Simulation summary

Crystal, Space group, Functional, Shortest bond length from Ge to its first coordination sphere [Å], Distance from Ge to its farthest first-shell neighbor [Å]
Sn2Ge2Se3Te, Pm, r²SCAN+rVV10, 2.557, 2.791